Q: What does GGA-PBE give for HfZrCN [P4/mmm, #123] (at 4.5 GPa)?
A: The average volume per atom is 12.2 Å^3/atom.

Q: What does GGA-PBE give for AlSc3O6 [R3] (-3% uniaxial strain along [0001])?
A: The average volume per atom is 10.9 Å^3/atom.

Task: estimate the PET-MAD-S 1.6 (machine-learned potential) result for Nb3CN2 [C2/m, #12].
Answer: frequency of the lowest Γ-point optical mode (negative values denote imaginary frequencies) -88.97 1/cm

Task: estimate the HSE06 result for Sb8Te3Se9 [Pm] (-1% uniaxial strain along [010]).
Answer: calculated band gap 0.89 eV